First-principles data

Compound  Space group  Functional  Total DOS at the Fermi energy calculated with SOC [per eV per atom]
tetragonal SnZn₄Au₄  I4/m  r²SCAN  0.30